Compound	System	Theory	Remark	Result
a-Al$_2$O$_3$ with a surface OH coverage of 7.2 per nm²	reaction O-H* + MoO2Cl2 → O-MoO2Cl* + HCl at a full inhibitor layer of pyridine (bound by pyridine → pyridine*; 0.9 per nm²), 1.11 nm² surface unit cell, gas-phase pressure of 10 Pa	transition-state theory on HSE06-D3(BJ)//r²SCAN+rVV10	not checked against measurements; one patch of a glass that a learned potential made; the slab has a lower form; with estimated vibrations	Arrhenius activation energy of the reaction from the adsorbed state (400 °C) 0.85 eV; log10 of the rate constant of the reaction from the adsorbed state in s⁻¹ (400 °C) 6.8; log10 of the reaction probability per collision (400 °C) 0.0
β-Si$_3$N$_4$(0001) surface terminated with 6.0 NH$_2$ and 6.0 NH per nm²	band of the antisymmetric Si-N stretch of NH bonded to two Si (one mode per cell) at the reacting site after the step N-H* + SiMe2(NMe2)2 → N-SiMe2(NMe2)* + HNMe2, cell covering 1.5 square nanometres	r²SCAN+rVV10	not checked against measurements; the product may have lower forms	infrared intensity (per cell, field normal to the surface) 120 km/mol